1. β-Si3N4 [P63/m], C on Si's site next to C on Si's site, charge -2, Cs symmetry: r²SCAN (remark: further local modes may be missing) C–N separation averaged over 3 neighbours of the defect's other carbon atom (84-site supercell, single-k-point sampling) 1.477 angstrom, average distance between one of the two defect C atoms and 3 neighboring N atoms (84-site supercell, single k-point) 1.478 angstrom, total spin moment m_spin 0 μB
2. NiAl [Pm-3m], Pd on Al's site: RPBE (remark: not checked against measurements) E_f − E_f,min for Pd sites, Ni-rich limit bounded by zero native defect formation energy 0.00 eV, E_f − E_f,min for Pd sites, Al-rich limit bounded by zero native defect formation energy 1.74 eV, formation energy relative to the most stable Pd site, at the midpoint of the chemical potential range 0.83 eV
3. the reaction Rh(C2H4)2(Cp)* → Rh(C2H4)2* + (Cp)* on Rh(111) precovered with 12.7 H per nm², 1.57 nm² cell: rev-vdW-DF2 (remark: this method missed its lab check on clean surfaces' barriers; any barrier to entering the layer is left out; DFT didn't follow the whole path; the saddle is mainly another motion than the bond's breaking) E_a,app (from the gas-phase reactant) -0.59 eV
4. the reaction H2* + F* → HF* + H* on W(110): r2SCAN+rVV10//rev-vdW-DF2 (remark: the same calculation in rev-vdW-DF2 missed its lab check) activation energy E_a (reference: reactants adsorbed separately) 0.93 eV
5. fluorinated wurtzite ZnO(0001), with 5.6 bridging F per nm², etch step *ZnF2 + *O + HF(g) + H2O(g) → *ZnF2-F + *O-H + H2O(g) (HF splitting its H-F bond over ZnF2 and O, with H2O as the proton's relay), 1.08 nm² cell: RPBE//r2SCAN+rVV10 (remark: not checked against measurements; a higher saddle may lie on the way; the barrier may be largely the molecule's release from another site; the polar slab has an unscreened field) E_a from the adsorbed state 1.41 eV, relative energy of the transition state, with the separated reactants as zero 0.27 eV
6. C2 on the (110) surface of molybdenum precovered with 14.3 oxygen atoms per nm², 1.12 nm² of surface per periodic cell: optB88-vdW//rev-vdW-DF2 (remark: the same calculation in rev-vdW-DF2 missed its lab check on clean surfaces; the surface itself rearranges; the layer rearranges into a higher form than its reference, and a lower one may exist; an adsorbed atom has sunk below the surface; the search may have missed a lower arrangement of the layer) formation energy referenced to gas-phase CH4 and H2 4.60 eV, change in adsorption energy relative to the clean surface (positive = weaker binding) 2.96 eV
7. the gas-phase dissociation TeCl(OEt)⁻ → TeCl + OEt⁻: ωB97M-V//ωB97X-D3(BJ) (remark: not checked against measurements) dissociation energy (T = 0 K) 2.54 eV
8. P substituting for Ni at the (101) twin boundary in MnP-type NiSi, one solute atom per 1.01 nm²: GGA-PBEsol (remark: not checked against measurements; the solute relaxes over 1 Å off that site) energy of the solute at its most stable segregation site minus that on a substitutional site in bulk NiSi -1.94 eV